Computed values

Formula; Space group; Method; Result
BaH2TeO2F4; Pmn21; SevenNet-0 (machine-learned potential); bulk modulus B0 37 GPa
Ir3Co4Pt; P4mm; DFT (r2SCAN); "electronic DOS in a window of about ±0.2 eV centered on the Fermi energy 1.128 states/eV per atom; electron spin polarization in an energy window around EF -19.22 %; max. atomic spin moment ms 2.094 μB"